Computed values

A (11-20)-oriented surface of SrNiCu2 (R3m) (4.1 Å thick film) was studied in AM05, where its DOS within ~0.2 eV of EF equals 0.540 states/eV per atom. Within PBEsol, a (100)-oriented surface of Pt2PdNi6 (P42/mnm) (3.8 Å thick film) is found to have a DOS within ~0.2 eV of EF of 1.723 states/eV per atom, a spin polarisation in the vicinity of the Fermi level of -70.86 % and a largest atomic spin magnetic moment of 0.956 Bohr magnetons. Within PBEsol, a film with its surfaces parallel to the (110) planes of SrCd2 (~11 Å thick) is found to have a DOS within ~0.2 eV of EF of 0.747 states/eV per atom. Within HISS, a (10-10)-oriented surface of Mg3RhAl3Si2 (P-62m) (17.4 Å thick film) is found to have a DOS within ~0.2 eV of EF of 0.275 states/eV per atom. Within PBEsol, a (100) film of V3Rh7 (about 13 Å thick ({110} on the underlying cubic axes), with Pt for the outermost Rh) is found to have a DOS within ~0.2 eV of EF of 0.925 states/eV per atom. A (101)-oriented surface of WPd5Cu4 (P4/mmm) (11.0 Å thick film) was studied in WC, where its DOS within ~0.2 eV of EF equals 0.652 states/eV per atom. The (10-10) surface of YAuSi (P-62m) (12.0 Å film) was studied in PBEsol, where its DOS within ~0.2 eV of EF equals 0.375 states/eV per atom. Within PBEsol, NiHfAs2 (P4/nmm) is found to have a DOS within ~0.2 eV of EF of 0.517 states/eV per atom. Within EV93, a (100)-oriented surface of ZrTi3N4 (I4/mmm) (4.3 Å thick film) (remark: doubtful) is found to have a DOS within ~0.2 eV of EF of 0.549 states/eV per atom. Within WC, the (010) surface of SiC (Cm) (7.4 Å film) is found to have a DOS within ~0.2 eV of EF of 0.365 states/eV per atom. A (110)-oriented surface of LaGa4Al (Cmcm) (4.3 Å thick film) was studied in HSE06, where its DOS within ~0.2 eV of EF equals 0.409 states/eV per atom. Pd4Ag (Immm) was studied in rev-vdW-DF2, where its DOS within ~0.2 eV of EF equals 1.735 states/eV per atom. A (10-10)-oriented surface of V2CrB6 (P6/mmm) (17.8 Å thick film) was studied in r²SCAN (remark: doubtful), where its DOS within ~0.2 eV of EF equals 0.369 states/eV per atom, its spin polarisation in the vicinity of the Fermi level equals -2.01 % and its largest atomic spin magnetic moment equals 1.884 Bohr magnetons. Mg4In5Ga (P4/mmm) was studied in LDA, where its DOS within ~0.2 eV of EF equals 0.378 states/eV per atom. An ultrathin sheet of NbNiTe5 (Cmcm) (2-layer slab) was studied in rVV10 (remark: doubtful), where its DOS within ~0.2 eV of EF equals 0.306 states/eV per atom. Within PBEsol, NiAu2Sn4 (C2/m) is found to have a DOS within ~0.2 eV of EF of 0.379 states/eV per atom, a shear modulus (VRH average) of 32.00 GPa, a Young's modulus (Voigt–Reuss–Hill average) of 85.48 GPa, a Poisson's ratio (Voigt–Reuss–Hill average) of 0.336, a polycrystalline P-wave velocity of 3.548 km/s and an aggregate shear-wave velocity VS of 1.765 km/s. Within WC, a (010)-oriented surface of V5MnRu6 (Cmmm) (18.9 Å thick film) (remark: not the ground state) is found to have a DOS within ~0.2 eV of EF of 1.003 states/eV per atom, a spin polarisation in the vicinity of the Fermi level of 8.77 % and a largest atomic spin magnetic moment of 3.293 Bohr magnetons. Within LDA, the (10-10) surface of Ti6In2O (P-3m1) (20.3 Å film) is found to have a DOS within ~0.2 eV of EF of 1.231 states/eV per atom. A (111)-oriented surface of L12 Cu3Zn (8.4 Å thick film) was studied in MVS, where its DOS within ~0.2 eV of EF equals 0.400 states/eV per atom. A (110)-oriented surface of Mg4ZnIn5 (P4/mmm) (8.9 Å thick film) was studied in PBEsol, where its DOS within ~0.2 eV of EF equals 0.433 states/eV per atom. The (100) surface of Cu2Ru3O8 (C2/m) (14.1 Å film) was studied in r2SCAN+rVV10, where its DOS within ~0.2 eV of EF equals 0.381 states/eV per atom, its spin polarisation in the vicinity of the Fermi level equals -64.56 % and its largest atomic spin magnetic moment equals 1.176 Bohr magnetons. A (100)-oriented surface of Rh5Ge2Si (Pbam) (8.1 Å thick film) was studied in r2SCAN+D3(BJ), where its DOS within ~0.2 eV of EF equals 0.750 states/eV per atom. A (110)-oriented surface of L21 TaNi2Al (8.4 Å thick film) was studied in PBEsol, where its DOS within ~0.2 eV of EF equals 0.743 states/eV per atom. Within BLYP, a (010)-oriented surface of Fe5PtPdNi3 (Amm2) (5.4 Å thick film) is found to have a DOS within ~0.2 eV of EF of 0.937 states/eV per atom and a largest atomic spin magnetic moment of 3.056 Bohr magnetons.